DFT-HSE06 run on InAlAsSb (space group Pmm2) finished: computed lowest direct band-gap energy E_dir = 0.536 eV
rev-vdW-DF2 run on WMo3Te8 (space group Imm2), uniaxial [100] strain of -0.5% finished: computed lowest direct band-gap energy E_dir = 0.922 eV